BaAg2Al (Cmcm); GGA-PBEsol; average DOS within approximately ±0.4 eV of the Fermi level: 0.615 states/eV per atom
PdAu2Se (Cmcm); GGA-PBEsol; average DOS within approximately ±0.4 eV of the Fermi level: 0.367 states/eV per atom
HfTiCo2B6 (C2/m), 2 + 2 superlattice; r²SCAN; average DOS within approximately ±0.4 eV of the Fermi level: 0.229 states/eV per atom
Hf2Zr2CN2 (P2), 2 + 2 superlattice; GGA-PBEsol; average DOS within approximately ±0.4 eV of the Fermi level: 0.492 states/eV per atom
tetragonal TiCo3 (I4/mmm); r²SCAN (remark: doubtful); average DOS within approximately ±0.4 eV of the Fermi level: 0.765 states/eV per atom; DOS spin polarization near EF: -68.01 %; largest atomic spin magnetic moment: 1.522 μ_B
tetragonal MoPt2 (I4/mmm); SG4; average DOS within approximately ±0.4 eV of the Fermi level: 0.702 states/eV per atom
tetragonal Sc4RuCo (I422); r²SCAN; average DOS within approximately ±0.4 eV of the Fermi level: 0.937 states/eV per atom
B2 MgY; WC; average DOS within approximately ±0.4 eV of the Fermi level: 1.060 states/eV per atom
cubic Ti3Sn (Pm-3m); DFT-LDA; average DOS within approximately ±0.4 eV of the Fermi level: 1.535 states/eV per atom
orthorhombic AgSbTe (Pnma); LAK; average DOS within approximately ±0.4 eV of the Fermi level: 0.111 states/eV per atom
Mg4Co2Zn3Cd3 (R-3m), 1 + 1 superlattice; HSE; average DOS within approximately ±0.4 eV of the Fermi level: 0.237 states/eV per atom; DOS spin polarization near EF: -16.31 %; largest atomic spin magnetic moment: 1.926 μ_B
orthorhombic MnVFeSi (Pmm2), periodic 4/4 multilayer; rMS-RPBEl; average DOS within approximately ±0.4 eV of the Fermi level: 0.803 states/eV per atom; DOS spin polarization near EF: -11.96 %; largest atomic spin magnetic moment: 2.524 μ_B
monoclinic HfZrInN (P2/c), periodic 2/2 multilayer; r²SCAN; average DOS within approximately ±0.4 eV of the Fermi level: 0.383 states/eV per atom
tetragonal U2BiSbTe2 (P-4m2), periodic 1/1 multilayer; GGA-PBEsol; average DOS within approximately ±0.4 eV of the Fermi level: 2.177 states/eV per atom; DOS spin polarization near EF: 86.77 %; largest atomic spin magnetic moment: 2.381 μ_B
Heusler FeCo2Ge (Fm-3m); HISS; average DOS within approximately ±0.4 eV of the Fermi level: 0.150 states/eV per atom; DOS spin polarization near EF: 43.99 %; largest atomic spin magnetic moment: 3.360 μ_B
tetragonal La2FeRuGe2 (P-4m2), periodic 1/1 multilayer; DFT-LDA; average DOS within approximately ±0.4 eV of the Fermi level: 0.838 states/eV per atom